Within r2SCAN, Mn₅As₄ (No. 215) is found to have a calculated band gap of 0.0 eV.
Na2CaAu3As3 (R-3c) was studied in r2SCAN, where its energy of formation equals -0.6 eV/atom.
Within r2SCAN, CsSc7Ir6Pt2Al3Te2 (Pmmm) is found to have a surface energy of the lowest termination of the easiest face of 0.26 J/m² and a work function of the lowest termination of the easiest face of 0.85 eV.
Ru₂TiSb (No. 139) was studied in r2SCAN-L, where its volume equals 16 Å³/atom.
Within r2SCAN+rVV10, ScTe (P-3m1) is found to have a shear modulus of 35 GPa and a Young's modulus of 91 GPa.
Within r2SCAN, the (111) surface of La2NiO4 (P42/ncm) is found to have a surface energy of 1.1 J/m2.
Within r2SCAN+rVV10, RhHg4 (Im-3m) is found to have a volume of 24 Å³/atom.
Li2VCl6 (R-3) (orbitals: Cl Li V) was studied in r2SCAN+rVV10, where its calculated excess of a free layer's least direct gap over its band gap equals 0.00 eV, its depth of a free layer's highest filled level below the vacuum's equals 7.35 eV, its step in the vacuum level across a free layer equals 0.00 eV, its calculated excess of a free layer's band gap over the crystal's equals 0.08 eV and its net moment of a free layer equals 3.1 μB per nm².
La₂CeYTi₂O₁₀ (No. 6) was studied in PBEsol (remark: the magnetic order is undecided), where its largest atomic moment equals 0.78 μB, its magnetisation equals 0.05 T, its size of the spin polarisation at Fermi level equals 87 % and its lead of parallel spins over the best other order equals 1 meV per magnetic atom.
Ba7LaO8 (Fm-3m) was studied in r2SCAN+rVV10, where its net moment equals 0.0 μB/atom.
Within r2SCAN+rVV10, LiB₃₂N₃₂ (No. 164) is found to have a volume of 9 Å³/atom.
Within r2SCAN, Y₂NiRhSb₂ (No. 122) is found to have a net moment of 0.0 μB/atom.
Within r2SCAN, the (10-12) face of Zr₃Ta₂N₄ (No. 194) is found to have a surface energy of 2.3 J/m2.
Cr₂RhPt₂ (No. 139) was studied in r2SCAN, where its bulk modulus equals 207 GPa.
Within r2SCAN, CdGe2O5 (Pbam) is found to have a shear modulus of 77 GPa and a Young's modulus of 203 GPa.
Within r2SCAN, Ni₇CuGe₂Si₂ (No. 189) is found to have a bulk modulus of 173 GPa.
NaLa(CN₂)₂ (No. 97) was studied in r2SCAN+U ΔSCF, scaled to measurement, where its energy of Ce³⁺'s lowest 4f-5d absorption equals 3.15 eV and its energy of Ce³⁺'s 5d-4f emission equals 2.99 eV.
The (11-20) face of Hf₂Ru₅Ga₂ (No. 156) was studied in r2SCAN, where its work function equals 4.4 eV.
PbCrO₄ (No. 141) was studied in r2SCAN, where its density equals 5.72 g/cm³, its energy above competing phases equals 9 meV/atom and its cohesive energy equals 4.70 eV/atom. As measured, PbCrO4 (P21/c) has a cohesive energy of 2519.2 kJ/mol (298.15 K, atomisation enthalpy at 298 K). As measured, PbCrO4 (monoclinic, P21/c) has a density of 6.12 g/cm³ (288 K).
Ni₈Zn₆Te (No. 123) was studied in r2SCAN, where its energy of formation equals -0.2 eV/atom.
MnW₃O₁₂ (No. 2) was studied in r2SCAN+U, where its density equals 6.51 g/cm³ and its energy above competing phases equals 168 meV/atom.
The (103) face of BaSrPd₄Si₄ (No. 123) was studied in r2SCAN, where its work function equals 3.5 eV.
Ba₈In₅Ta₅O₂₇ (No. 164) was studied in r2SCAN, where its shear modulus equals 90 GPa and its Young's modulus equals 228 GPa.
Within r2SCAN, LaVO4 (Cmce) is found to have a density of 4.66 g/cm³, an energy above competing phases of 12 meV/atom and a cohesive energy of 6.59 eV/atom.
BaPtO₃ (No. 194) was studied in r2SCAN, where its density equals 8.98 g/cm³, its energy above competing phases equals 131 meV/atom and its cohesive energy equals 4.83 eV/atom.
Ni₉Rh₂O₁₃ (No. 12) was studied in r2SCAN, where its density equals 6.62 g/cm³, its energy above competing phases equals 110 meV/atom, its cohesive energy equals 4.74 eV/atom and its states at Fermi level equals 0.25 per eV per atom.
NaHf4N5 (Immm) was studied in r2SCAN, where its density equals 11.48 g/cm³, its energy above competing phases equals 30 meV/atom, its cohesive energy equals 6.83 eV/atom and its states at Fermi level equals 0.17 per eV per atom.
The (2-1-12) surface of CaBi2O6 (P-31m) was studied in r2SCAN, where its surface energy equals 0.9 J/m2.
CsAg7Bi8F32 (Imm2) was studied in r2SCAN0, where its calculated least direct gap equals 5.73 eV, its density equals 6.89 g/cm³ and its energy above competing phases equals 38 meV/atom.
Rb₂Y₃BO₄N₂ (No. 166) was studied in r2SCAN, where its volume equals 16 Å³/atom.
Within r2SCAN+rVV10, NaCaAlH₂F₄ (No. 150) is found to have a hole self-trapping energy of 1.05 eV and a depth of the self-trapped hole's level of 3.02 eV.
Within r2SCAN+D4, Pt3Cu2B (Cmcm) is found to have a shear modulus of 58 GPa and a Young's modulus of 160 GPa.